Simulation summary

Crystal & Symmetry & Theory & net spin moment [μB/atom] \\
\hline
Sc$_2$BC$_2$ & I4/mmm & DFT (r2SCAN) & 0.00 \\